ordered AgAlSeTe₀.₅S₀.₅ (P1), at 2 gigapascals | DFT (r2SCAN) | lattice constant a 5.830 Å | lattice constant b 6.127 Å | lattice constant c 6.801 Å | density 5.061 g/cm³ | mean distance to the nearest neighbour 2.396 Å | shortest distance from S to its first shell of neighbours 2.260 Å
Ba₂In₃Mg (Cm) | PET-MAD-S 1.6 (machine-learned potential) (remark: without LO-TO splitting) | highest zone-center phonon frequency 211 cm⁻¹
CSi₂Sn₅ (P3m1), at 4 gigapascals | TM | calculated band gap 0.0 eV
argon (Pm-3n), at 6 gigapascals | DFT (LDA) | lowest optical phonon at the zone centre (negative if imaginary) 61.25 cm⁻¹
AuMgMn₃Sn (R3m) | SevenNet-0 (machine-learned potential) (remark: not the ground state; doubtful: it relaxed to a cell whose proportions differ from the given one's by over 8%) | formation energy 0.1 eV per atom
CoSnO2 (P63/mmc), on the lattice of CrSnO2 | HISS | lowest optical phonon at the zone centre (negative if imaginary) 48.62 cm⁻¹
ordered Ga₀.₂Al₀.₈N (Imm2) | SG4 (remark: doubtful) | mean electron effective mass 0.37 electron masses
CrGa₂S₄ (P-3m1), (0001) in-plane biaxial strain of -1.5% | rVV10 (remark: without LO-TO splitting) | highest zone-center phonon frequency 377 cm⁻¹
ordered Cd₀.₂₅Zn₀.₇₅O (R3m) | DFT-PBEsol | lowest optical phonon at the zone centre (negative if imaginary) 40.76 cm⁻¹ | mean lattice thermal conductivity at 300 K 11.24 W/(m K) | lattice thermal conductivity across the c axis at 300 K 14.05 W/(m K) | mean lattice thermal conductivity at 300 K with a single isotope of each element 11.93 W/(m K)
NbW (Cmmm) | PBEsol+DMFT | largest lasting moment of a d shell in the paramagnet 0.000 μB | largest instantaneous moment of a d shell 1.710 μB | mass enhancement of the quasiparticles 1.045
ordered CsO₄I₀.₅Br₀.₅ (I-4m2), under biaxial strain of +1.5% in the (001) plane, other dimensions fixed | DFT-PBEsol (remark: without LO-TO splitting) | highest zone-center phonon frequency 866 cm⁻¹
Ag₃AuTe₂ (R32) | DFT (r2SCAN) | density 7.382 g/cm³ | mean distance to the nearest neighbour 2.648 Å | lattice constant a 8.165 Å | lattice constant c 9.068 Å | mean distance from the Te site to its 4 nearest neighbours 2.681 Å [experiment: Ag3AuTe2 (petzite, I4132): density 8.92 g/cm³]
ordered Ca₂NCl₀.₅I₀.₅ (P-6m2), ε_[11-20] = -1%, uniaxial | PET-OMat-S (machine-learned potential) (remark: without LO-TO splitting) | highest zone-center phonon frequency 477 cm⁻¹
Ba3SrTa2O9 (P-3m1) | hybrid DFT (HSE06) | lowest optical phonon at the zone centre (negative if imaginary) -93.45 cm⁻¹
ordered BaZn₂AlSi₀.₅Ge₀.₅ (Amm2), ε_[001] = -0.75%, uniaxial | DFT (r2SCAN) | lattice constant a 6.356 Å | lattice constant b 6.383 Å | lattice constant c 10.68 Å | density 5.293 g/cm³ | mean distance to the nearest neighbour 2.757 Å | shortest distance from Ge to its first shell of neighbours 2.625 Å
In₂MgSr₃ (P4/mmm) | SG4 | volume 33 Å³ per atom